Computed values

| Compound | Symmetry | Method | Fraction of electron scattering due to polar phonons in the pure crystal at 900 K [%] | Best-to-worst-axis S²σ ratio at 900 K from AMSET, at the electron concentration that maximizes the best-axis S²σ | (S²σ)_max along the best-performing axis (n-type, T = 900 K, AMSET) [μW/(cm K²)] | n-type electrical conductivity from AMSET at a carrier density of 10¹⁹ cm⁻³ and T = 900 K [S/cm] | μ_n from AMSET at 900 K and 10¹⁹ electrons/cm³ [cm²/(V s)] |
|---|---|---|---|---|---|---|---|
| SnPbO3 | R-3 | AMSET without the carriers' screening of phonons (r²SCAN's bands fitted to HSE06's, with spin-orbit coupling) | 94 | 1.1 | 7.2 | 3 | 2 |